DFT results

Crystal & Space group & System & Method & Remark & Surface energy γ [J/m^2] & lab value \\
\hline
PdZn & R-3m & (11-20) surface, 5.7 Å film & SevenNet-l3i5 (machine-learned potential) & - & 1.47 & - \\
rhombohedral CdHgSSe(11$\bar{2}$0) surface & R3m, #160 & 6.4 Å film & PBEsol & - & 0.32 & - \\
orthorhombic ordered NiGe$_{0.5}$Si$_{0.5}$(010) surface & Pmn2$_1$, #31 & 16.0 Å film & PBE & - & 1.65 & - \\
MoRuNi & C2/m & (100) surface, 9.3 Å film & r2SCAN & - & 2.51 & - \\
delta-Ni2Al3 & P-3m1 & (0001) surface, 9.8 Å film & vdW-DF-C09 & doubtful: it includes the strain energy of another functional's geometry & 2.07 & - \\
tetragonal YRh$_2$Si$_2$(100) surface & I4/mmm, #139 & 8.0 Å film & PBEsol & - & 2.18 & - \\
rhombohedral Ga$_5$PAs$_2$Sb$_2$(11$\bar{2}$0) surface & R3m, #160 & 4.1 Å film & LAK & doubtful: it includes the strain energy of another functional's geometry & 0.43 & - \\
face-centered cubic palladium(311) surface & - & 10.5 Å film & MEAM (force field) & - & 1.73 & Pd (fcc, Fm-3m): mean surface energy 2.1 J/m² \\